compound, symmetry, case, method, remark, result
baddeleyite-type hafnium oxide, -, "niobium–lanthanum defect pair (NbHf–LaHf), charge +2, spin 1, about C1 symmetry, nucleus: O with 1 O at 2.09 Å and 4 Hf at 2.20 to 2.51 Å, 8.06 Å from the atom with the most spin", DFT-HSE06, -, oxygen-17 hyperfine interaction tensor eigenvalue closest to zero 1.73 MHz; ¹⁷O principal hyperfine coupling constant (middle by magnitude) 2.25 MHz; ¹⁷O A-tensor eigenvalue of largest magnitude -116 MHz; core-polarization contribution to the ¹⁷O isotropic hyperfine coupling constant 33.7 MHz
zinc-blende Si0.5Ge0.5, "F-43m, no. 216", "substitutional iridium impurity at the silicon site (IrSi), an ordered alloy, charge 0, spin 1/2, about C3v symmetry, nucleus: Ge with 4 Si at 2.40 to 2.41 Å, 6.13 Å from the atom with the most spin, mean of 3 alike", DFT-HSE06, the isotropic part lacks core polarization, ⁷³Ge Fermi contact hyperfine interaction -7.44 MHz; ⁷³Ge dipolar hyperfine constant T (A∥ = a_iso + 2T) -0.94 MHz
gas-phase dissociative electron attachment e⁻ + GeHEt3 → GeEt3⁻ + H, -, -, CCSD(T)//ωB97X-D3(BJ), not checked against measurements, 0 K thermochemical threshold energy 2.30 eV
"Pca2₁ Hf0.5Zr0.5O2 with 6.25% Ca on cation sites, compensated by vacancies on 3.12% of O sites", -, "biaxially strained (0%) (001) film, single Hf15Zr15Ca2O62 SQS, coherent polarization reversal by exchange of the polar and nonpolar spacer layers", HSE06 on r²SCAN+rVV10 geometries, not checked against measurements, "transition-state energy for polarization switching, relative to the initial polar state 55.1 meV per formula unit"